According to r²SCAN, an O atom (bonded to 2 In and 1 Ga; 3.87 Å from the defect) at interstitial H (charge +1; as a hydroxyl; nearest metals In at 2.6 Å, In at 2.6 Å, Ga at 2.6 Å, Ga at 2.7 Å and In at 3.0 Å) in a-In–Ga–Zn–O with cation ratio In:Ga:Zn = 3:2:1 (remark: such values missed their lab check; a learned potential made the glass) has a ¹⁷O quadrupole coupling constant (C_Q) of 5.28 MHz and an EFG asymmetry parameter η of 0.82.

At the LAK on r2SCAN geometries level, an O atom (bonded to 3 Ga; 3.88 Å from the defect) at an O vacancy (charge +2; the missing O was bonded to 3 Ga; nearest metals Ga at 2.4 Å, Ga at 2.7 Å, Ga at 2.8 Å, Ga at 3.0 Å and Ga at 3.0 Å) in amorphous Ga2O3 (remark: such values missed their lab check; a learned potential made the glass) shows a ¹⁷O quadrupole coupling constant (C_Q) of 4.13 MHz.

According to HSE06 on r2SCAN geometries, an O atom (bonded to 4 Zn at 1.90 to 2.03 Å) in amorphous gallium zinc oxide with an atomic Ga:Zn ratio of 1:2 (quenched, defect-free, sample ID 4) (remark: such values missed their lab check; a learned potential made the glass; the sign means little, as η is near 1) has a ¹⁷O quadrupole coupling constant (C_Q) of -2.29 MHz.

At the HSE06 on r2SCAN geometries level, an O atom (bonded to 1 In, 1 Ga and 1 Zn; 3.58 Å from the defect) (the higher in coupling of 2 such) at an O vacancy (charge +2; the missing O was bonded to 2 Ga and 1 Zn; nearest metals Zn at 2.0 Å, Ga at 2.3 Å, Ga at 2.6 Å, In at 3.0 Å and Ga at 3.7 Å) in amorphous In-Ga-Zn oxide (In:Ga:Zn = 1:4:1) (remark: such values missed their lab check; a learned potential made the glass; includes a lasting rearrangement of the glass) shows a ¹⁷O quadrupole coupling constant (C_Q) of 6.13 MHz.

According to LAK on r2SCAN geometries, an O atom (bonded to 3 In; to 4 In without the defect; 2.21 Å from the defect) at an O vacancy (charge +2; the missing O was bonded to 1 In, 1 Ga and 1 Zn; nearest metals In at 2.1 Å, Ga at 2.1 Å, Zn at 2.4 Å, In at 3.2 Å and Ga at 3.3 Å) in a-In–Ga–Zn–O with cation ratio In:Ga:Zn = 3:1:1 (remark: such values missed their lab check; a learned potential made the glass) has a ¹⁷O quadrupole coupling constant (C_Q) of 4.89 MHz.

At the r²SCAN level, an O atom (bonded to 2 In and 1 Ga at 1.81 to 2.14 Å) in a-In–Ga–Zn–O with cation ratio In:Ga:Zn = 2:3:1 (quenched, defect-free, sample ID 3) (remark: such values missed their lab check; a learned potential made the glass) shows a ¹⁷O quadrupole coupling constant (C_Q) of 4.99 MHz and an EFG asymmetry parameter η of 0.55.

According to HSE06 on r2SCAN geometries, an O atom (bonded to 1 In, 1 Ga and 1 Zn; 3.33 Å from the defect) at interstitial H (charge +1; as a hydroxyl; nearest metals Zn at 2.4 Å, Ga at 2.4 Å, Zn at 2.6 Å, In at 2.7 Å and Ga at 2.8 Å) in a-In–Ga–Zn–O with cation ratio In:Ga:Zn = 1:1:4 (remark: such values missed their lab check; a learned potential made the glass; includes a lasting rearrangement of the glass) has a ¹⁷O quadrupole coupling constant (C_Q) of 2.86 MHz.

At the r²SCAN level, an O atom (bonded to 2 In, 1 Ga and 1 Zn; 2.82 Å from the defect) at an O vacancy (charge 0; the missing O was bonded to 2 In, 1 Ga and 1 Zn; nearest metals Zn at 1.5 Å, Ga at 1.6 Å, In at 2.7 Å, In at 2.7 Å and Zn at 3.2 Å) in a-In–Ga–Zn–O with cation ratio In:Ga:Zn = 2:1:2 (remark: such values missed their lab check; a learned potential made the glass) shows a ¹⁷O quadrupole coupling constant (C_Q) of -2.52 MHz and an EFG asymmetry parameter η of 0.68.